Simulation summary

Formula & Method & Result \\
\hline
O2 on a single copper adlayer on the (111) face of platinum with 1/2 of a monolayer of chemisorbed oxygen & PET-MAD (a learned potential) & energy barrier for O2 dissociation 0.00 eV; ΔE for dissociative adsorption of O2 -2.55 eV \\
O2 on a single rhodium adlayer on the (0001) face of ruthenium with 1/4 of a monolayer of chemisorbed oxygen & r2SCAN (our DFT code) & energy barrier for O2 dissociation 0.00 eV; ΔE for dissociative adsorption of O2 -2.71 eV; work function of the surface before the arrival of O2 5.45 eV \\
O2 on O-precovered 1 ML Re/Pd(111) (3/4 ML O, -3% strain) & PET-MAD (a learned potential) & energy barrier for O2 dissociation 0.00 eV; ΔE for dissociative adsorption of O2 -7.79 eV \\
O2 on V(110), bare & the mean of r2SCAN and BEEF-vdW & energy barrier for O2 dissociation 0.00 eV; ΔE for dissociative adsorption of O2 -10.3 eV; work function of the surface before the arrival of O2 4.93 eV \\
O2 on an adsorbate-free zinc monolayer supported on cobalt (0001) at a strain of +2.6% & PET-MAD (a learned potential) & energy barrier for O2 dissociation 0.00 eV; ΔE for dissociative adsorption of O2 -5.19 eV \\
O2 on an initially clean iridium (111) face & BEEF-vdW (VASP) & energy barrier for O2 dissociation 0.00 eV; ΔE for dissociative adsorption of O2 -3.07 eV; work function of the surface before the arrival of O2 5.66 eV \\
O2 on Re(0001) at -4% strain, with oxygen at 1/2 ML & BEEF-vdW (VASP) & energy barrier for O2 dissociation 0.17 eV; ΔE for dissociative adsorption of O2 -5.61 eV; work function of the surface before the arrival of O2 6.02 eV \\
O2 on a monolayer of Pd on Pt(111), with oxygen at 3/8 ML, away from the pair & PET-MAD (a learned potential) & energy barrier for O2 dissociation 0.00 eV; ΔE for dissociative adsorption of O2 -2.55 eV \\
O2 on Cu_ML/Ru(0001) (θO = 3/8 ML, O adjacent to the pair) & PET-MAD (a learned potential) & energy barrier for O2 dissociation 0.00 eV; ΔE for dissociative adsorption of O2 -2.12 eV \\
O2 on 1 ML Cu/Pd(111) (clean surface) & PET-MAD (a learned potential) & energy barrier for O2 dissociation 0.00 eV; ΔE for dissociative adsorption of O2 -5.57 eV \\
O2 on (110)-oriented tantalum with an oxygen adlayer of 1/4 monolayer & BEEF-vdW (VASP) & energy barrier for O2 dissociation 0.00 eV; ΔE for dissociative adsorption of O2 -8.96 eV; work function of the surface before the arrival of O2 4.74 eV \\
O2 on a monolayer of Cu on Re(0001), with oxygen at 1/2 ML & PET-MAD (a learned potential) & energy barrier for O2 dissociation 0.00 eV; ΔE for dissociative adsorption of O2 -1.89 eV \\
O2 on a monolayer of Ag on Au(111), with oxygen at 1/4 ML & PET-MAD (a learned potential) & energy barrier for O2 dissociation 0.66 eV; ΔE for dissociative adsorption of O2 -0.162 eV \\
O2 on Pt(111) with 3/8 ML of preadsorbed O away from the pair & PET-MAD (a learned potential, free layers: 2, layers: 4) & energy barrier for O2 dissociation 0.00 eV; ΔE for dissociative adsorption of O2 -1.92 eV \\
O2 on Pt_ML/Ir(111) (θO = 3/8 ML, O adjacent to the pair) & PET-MAD (a learned potential) & energy barrier for O2 dissociation 0.00 eV; ΔE for dissociative adsorption of O2 -1.06 eV \\
O2 on 3/4 ML O/Os(0001) under -4% lattice strain & BEEF-vdW (VASP) & energy barrier for O2 dissociation 1.4 eV; ΔE for dissociative adsorption of O2 -0.998 eV; work function of the surface before the arrival of O2 6.42 eV \\